First-principles data

Calculations on MnPdCu6 (P-6m2) with r2SCAN+SOC yield a magnetic anisotropy constant K of -0.052 MJ/m³ and an E_MAE of -0.032 meV per magnetic atom.
Calculations on Fe3Ge (Pmmn) with r2SCAN+SOC yield a magnetic anisotropy constant K of 0.39 MJ/m³, an E_MAE of 0.040 meV per magnetic atom, an anisotropy field of 0.54 T, a dimensionless magnetic hardness (κ) of 0.38 and an upper limit of the energy product of 559 kJ/m³.
With r2SCAN+SOC, we obtain for NiRhPdSn (I-4m2) a magnetic anisotropy constant K of 0.12 MJ/m³ and an E_MAE of 0.043 meV per magnetic atom.
Calculations on Ni4IrCu3 (P2/c) with r2SCAN+SOC yield a magnetic anisotropy constant K of 2.64 MJ/m³, an E_MAE of 0.30 meV per magnetic atom, an anisotropy field of 17 T, a dimensionless magnetic hardness (κ) of 4.71 and an upper limit of the energy product of 30 kJ/m³.
With r2SCAN+SOC, we obtain for NiRh2 (Immm) a magnetic anisotropy constant K of 2.21 MJ/m³, an E_MAE of 0.18 meV per magnetic atom, an anisotropy field of 11 T, a dimensionless magnetic hardness (κ) of 3.19 and an upper limit of the energy product of 54 kJ/m³.
Calculations on K4Mn3Cl10 (I4/mmm) with r2SCAN+SOC yield a magnetic anisotropy constant K of 0.0011 MJ/m³ and an E_MAE of 0.0010 meV per magnetic atom.
With r2SCAN+SOC, we obtain for CrFe5Al6 (Cmmm) a magnetic anisotropy constant K of 0.020 MJ/m³ and an E_MAE of 0.0033 meV per magnetic atom.
Calculations on Ni14AlSb (P4/mmm) with r2SCAN+SOC yield a magnetic anisotropy constant K of 0.14 MJ/m³ and an E_MAE of 0.013 meV per magnetic atom.
With r2SCAN+SOC, we obtain for CuNiSe4 (P21/c) a magnetic anisotropy constant K of 0.029 MJ/m³ and an E_MAE of 0.020 meV per magnetic atom.
Calculations on CrAlB4 (Immm) with r2SCAN+SOC yield a magnetic anisotropy constant K of 0.053 MJ/m³ and an E_MAE of 0.016 meV per magnetic atom.
With r2SCAN+SOC, we obtain for NbTcO4 (I41md) a magnetic anisotropy constant K of 2.18 MJ/m³ and an E_MAE of 0.92 meV per magnetic atom.
With r2SCAN+SOC, we obtain for MgV2I6 (C2/m) a magnetic anisotropy constant K of 0.0035 MJ/m³ and an E_MAE of 0.0033 meV per magnetic atom.
Calculations on CaMnBr4 (C2/m) with r2SCAN+SOC yield a magnetic anisotropy constant K of 0.028 MJ/m³.
With r2SCAN+SOC, we obtain for NbCoAuZn (P4mm) a magnetic anisotropy constant K of -0.0027 MJ/m³ and an E_MAE of -0.0010 meV per magnetic atom.
With r2SCAN+SOC, we obtain for MnNi3Zn2 (P4/mmm) a magnetic anisotropy constant K of -0.32 MJ/m³ and an E_MAE of -0.047 meV per magnetic atom.
With r2SCAN+SOC, we obtain for Sc6Co5Pd (Cmmm) a magnetic anisotropy constant K of 0.018 MJ/m³ and an E_MAE of 0.0044 meV per magnetic atom.